Calculated properties

Calculations on an excess Zn atom in non-crystalline Al2SiO5 (q = +2, cell-to-cell mean) with PBEsol on r2SCAN geometries (remark: not checked against measurements; a learned potential made the glass) yield an energy barrier to migrate 10 Å from the most stable site of 2.12 eV.
With HSE06 on r2SCAN geometries, we obtain for one extra Bi atom in organosilicate glass (SiCOH) with a 1:1 methyl:Si ratio (q = 0, cell-to-cell mean) (remark: not checked against measurements; the glass is a bond-switching model) an energy barrier to migrate 10 Å from the most stable site of 1.56 eV.
With HSE06 on r2SCAN geometries, we obtain for an excess Ca atom in non-crystalline SiO2 (q = +2, cell-to-cell mean) (remark: not checked against measurements; a learned potential made the glass) an energy barrier to migrate 10 Å from the most stable site of 0.96 eV.
Calculations on an excess Ru atom in non-crystalline Y2Si2O7 (q = 0, cell-to-cell mean) with DFT (r2SCAN) (remark: not checked against measurements; a learned potential made the glass; a saddle is unconfirmed) yield an energy barrier to migrate 10 Å from the most stable site of 2.68 eV.
With DD-PBE0 on r2SCAN geometries, we obtain for an excess Rh atom in non-crystalline HfO2 (q = 0, cell-to-cell mean) (remark: not checked against measurements; a learned potential made the glass) an energy barrier to migrate 10 Å from the most stable site of 2.42 eV.
Calculations on interstitial Co in organosilicate glass (SiCOH) with a CH3/Si ratio of 2/3 (q = 0, cell-to-cell mean) with HSE06 on r2SCAN geometries (remark: not checked against measurements; the glass is a bond-switching model; charge or spin leaves the guest in some cells; an electronic state is unsure; a lower path may be missing; a saddle is unconfirmed) yield an energy barrier to migrate 10 Å from the most stable site of 2.25 eV.
Calculations on an excess K atom in non-crystalline ZrSiO4 (q = +1, cell-to-cell mean) with r2SCAN+rVV10 on r2SCAN geometries (remark: not checked against measurements; a learned potential made the glass) yield an energy barrier to migrate 10 Å from the most stable site of 3.03 eV.
Calculations on an extra Na atom in organosilicate glass (SiCOH) with CH2 as a quarter of its bridges (charge +1, mean over cells) with HSE06 on r2SCAN geometries (remark: not checked against measurements; the glass is a bond-switching model) yield an energy barrier to migrate 10 Å from the most stable site of 0.68 eV.